First-principles data

We ran r2SCAN+rVV10 on Cu$_2$Sn$_2$O$_5$ (space group P1) and found that its formation energy per atom is -1.43 eV atom⁻¹.
We ran r2SCAN+rVV10 on Ru$_3$S$_5$F$_2$ (space group P2$_1$/c) and found that its formation energy per atom is -0.98 eV atom⁻¹.
When LaY$_3$O$_6$ (space group Ia$\bar{3}$) (spin polarization neglected) is calculated with r2SCAN+rVV10, the formation energy per atom is -3.85 eV atom⁻¹.
We ran r2SCAN+rVV10 on Sc(C$_2$N$_3$)(CN$_2$) (space group Pmma) and found that its formation energy per atom is -0.35 eV atom⁻¹.
We ran DFT (r2SCAN) on FeHgSn$_2$ (space group P$\bar{3}$m1) and found that its formation energy per atom is 0.19 eV atom⁻¹.
We ran r2SCAN+rVV10 on HgMoS$_2$ (space group R3m) and found that its formation energy per atom is -0.72 eV atom⁻¹.
When In4Sb3As (space group P-43m) is calculated with r2SCAN+rVV10, the formation energy per atom is -0.23 eV atom⁻¹.
When ZnIn$_2$SnSb$_4$ (space group I$\bar{4}$2m) is calculated with r2SCAN+rVV10, the formation energy per atom is -0.14 eV atom⁻¹.
When PbSn7S8 (space group R3) is calculated with r2SCAN+rVV10, the formation energy per atom is -0.49 eV atom⁻¹.
We ran DFT (r2SCAN) on KOsBeH$_7$ (space group P2$_1$) and found that its formation energy per atom is -0.25 eV atom⁻¹.
When RuO$_3$ (space group P2$_1$/c) is calculated with r2SCAN+rVV10, the formation energy per atom is -0.82 eV atom⁻¹.
When CaNiIn$_2$O$_5$ (space group C2/m) is calculated with r2SCAN+U, the formation energy per atom is -2.07 eV atom⁻¹.
We ran DFT (r2SCAN) on Mo$_4$C (space group P2/m) and found that its formation energy per atom is 0.14 eV atom⁻¹.
When SrCoO$_2$F (space group Imm2) is calculated with r2SCAN+U, the formation energy per atom is -2.52 eV atom⁻¹.
We ran r2SCAN+rVV10 on Ge$_2$SeS (space group P2$_1$/m) and found that its formation energy per atom is -0.24 eV atom⁻¹.
We ran r2SCAN+rVV10 on Cu$_2$CdSnTe$_3$Se (space group Cm) and found that its formation energy per atom is -0.28 eV atom⁻¹.
When RbNaRuO$_4$ (space group Pnna) is calculated with DFT (r2SCAN), the formation energy per atom is -1.47 eV atom⁻¹.
We ran DFT (r2SCAN) on Pt2O3 (space group Cmce) and found that its formation energy per atom is -0.57 eV atom⁻¹.
When BaLaSn$_2$N$_3$ (space group C2/m) is calculated with DFT (r2SCAN), the formation energy per atom is -0.66 eV atom⁻¹.
When BiCoGaO6 (space group P321) is calculated with r2SCAN+U+rVV10, the formation energy per atom is -1.21 eV atom⁻¹.
We ran DFT (r2SCAN) on AgO (space group P2$_1$/c) and found that its formation energy per atom is -0.16 eV atom⁻¹. Experimentally, AgO (P21/c) has a formation enthalpy of -5.8 kcal/mol for Ag2O2 (298 K).
When TaCoSi$_2$ (space group P1) is calculated with DFT (r2SCAN), the formation energy per atom is -0.48 eV atom⁻¹.
When Cd$_3$ZnO$_4$ (space group R$\bar{3}$m) is calculated with DFT (r2SCAN), the formation energy per atom is -1.29 eV atom⁻¹.
When Sr$_2$Mg$_{10}$Hg$_2$Pb$_7$ (space group I4mm) is calculated with DFT (r2SCAN), the formation energy per atom is -0.24 eV atom⁻¹.
When NiTeSe$_5$ (space group P1) is calculated with r2SCAN+rVV10, the formation energy per atom is -0.07 eV atom⁻¹.
When delafossite AgRhO2 (space group R-3m) is calculated with DFT (r2SCAN), the formation energy per atom is -0.72 eV atom⁻¹.
When Ni$_{11}$Sb (space group P$\bar{3}$m1) is calculated with DFT-PBEsol, the formation energy per atom is -0.02 eV atom⁻¹.
We ran DFT (r2SCAN) on SeBr$_2$ (space group P4$_2$/mnm) and found that its formation energy per atom is 0.00 eV atom⁻¹.
When Ti$_5$As$_2$ (space group Pnma) is calculated with r2SCAN+rVV10, the formation energy per atom is -0.81 eV atom⁻¹.
When LaNiBi (space group P6$_3$/mmc) is calculated with DFT (r2SCAN), the formation energy per atom is -0.70 eV atom⁻¹.
When BeTi11O20 (space group P-1) is calculated with r2SCAN+U, the formation energy per atom is -3.19 eV atom⁻¹.
When CaNiPd$_2$ (space group P4/mmm) is calculated with DFT-PBEsol, the formation energy per atom is -0.24 eV atom⁻¹.